First-principles data

When polar orthorhombic (Pca21) HfO2 with Sc on 12.5% of the cation sites and compensating vacancies on 3.12% of the O sites ((111) film at -2% biaxial strain, one quasi-random Hf28Sc4O62 cell, uniform polarization reversal through the tetragonal structure) is calculated with DFT (r2SCAN) (remark: the same calculation in r2SCAN+rVV10 missed its lab check; includes an atom's hop to another site; the tetragonal structure is distorted; real films switch at far lower fields), the intrinsic coercive field from the path's steepest slope (forward) is 24.8 MV/cm and the intrinsic coercive field from the path's steepest slope (backward) is 22.3 MV/cm. When wz-GaN:Ca,Si with 8.33% Ca and 8.33% Si as percentages of all cation sites ((0001)-oriented film at +2% epitaxial strain, biaxial, one Ga40Ca4Si4N48 special quasirandom structure, uniform switching through the hexagonal layered (h-BN-type) phase) is calculated with DFT (PBEsol) (remark: the same calculation in r2SCAN+rVV10 missed its lab check; real films switch at far lower fields), the intrinsic coercive field from the path's steepest slope (forward) is 33.7 MV/cm and the intrinsic coercive field from the path's steepest slope (backward) is 32.4 MV/cm.